Calculated properties

crystal; space group; case; functional; isomer shift against InSb (Sb) [mm/s]; quadrupole coupling (Sb) [mm/s]; field gradient Vzz (Sb) [×10²¹ V/m²]; field gradient's asymmetry (Sb)
Zr2Rh5Sb; Pbam, #55; 121Sb Mössbauer spectrum; r2SCAN; 3.19; -4.27; 9.75; 0.69
Na3Ca2SbO6; Fddd, #70; 121Sb Mössbauer spectrum; r2SCAN; 7.58; 0.83; -1.89; 0.29